When an O vacancy near the interface of orthorhombic Hf0.5Zr0.5O2(100) on amorphous Al2O3 (4.6 Å into the orthorhombic Hf0.5Zr0.5O2 from interface 2, at a site bonded to 1 Hf + 2 Zr) is calculated with HSE (remark: one site in one model; a metastable level; this method missed its lab check), the frozen-geometry -1 → 0 transition level above the valence-band top of orthorhombic Hf0.5Zr0.5O2 is 4.35 eV, the E_relax after vertical transition (-1 → 0) is 0.86 eV and the offset ΔQ of the potential energy minima in the configuration coordinate diagram, 0/-1 is 2.5 amu^½ Å.